Computed values

crystal; case; theory; remark; mean size of the quadrupole coupling C_Q of ⁶⁷Zn (over all) [MHz]; mean size of the quadrupole coupling C_Q of ⁶⁷Zn (over the 15 bonded to 4 O) [MHz]; mean size of the quadrupole coupling C_Q of ⁶⁷Zn (over the 9 bonded to 5 O) [MHz]
melt-quenched amorphous InGaZnO4 (quench rate 3 K/ps); 24 Zn atoms, defect-free, melt-quenched sample 5; DFT (r2SCAN); "such values missed their lab check; a learned potential made the glass"; 21.9; 23.0; 19.9